| Compound | Space group | System | Method | Remark | Result |
|---|---|---|---|---|---|
| diamond cubic Si | #227 | interstitial Y, net spin 2 μB at charge +1 and 3 μB at charge 0 | DD-r²SCAN | the spin is unsure; such values missed their lab check | vertical emission energy for radiative capture of an electron by the defect in charge state +1 0.21 eV; vertical photoionization energy for electron emission from charge state 0 0.32 eV; photon energy of vertical emission on hole capture at charge 0, if radiative 0.82 eV; vertical excitation energy from the VBM to the defect level, initial charge state +1 0.94 eV |
| monoclinic HfO₂ | - | complex formed by a La-for-Hf substitution and interstitial H, net spin 1 μB at charge -1 and 0 μB at charge -2, in a metastable form at charge -1 | HISS | one charge is never the lowest (negative U); such values missed their lab check | vertical emission energy for radiative capture of an electron by the defect in charge state -1 1.27 eV; vertical photoionization energy for electron emission from charge state -2 5.27 eV |
| β-Si3N4 | P63/m | Si on N's site, on the N site with 3 Si neighbours at a mean 1.73 Å, net spin 1 μB at charge +2 and 0 μB at charge +1 | DD-r²SCAN | such values missed their lab check | vertical emission energy for radiative capture of an electron by the defect in charge state +2 5.25 eV; vertical excitation energy from the VBM to the defect level, initial charge state +2 1.70 eV |
| zinc-blende SiGe | F-43m | vacancy of Ge next to interstitial F, an ordered alloy, net spin 0 μB at charge +1 and 1 μB at charge 0 | HISS | the same atoms are lower as another defect; one charge is never the lowest (negative U); such values missed their lab check | vertical emission energy for radiative capture of an electron by the defect in charge state +1 0.91 eV; vertical photoionization energy for electron emission from charge state 0 1.31 eV; vertical excitation energy from the VBM to the defect level, initial charge state +1 0.44 eV |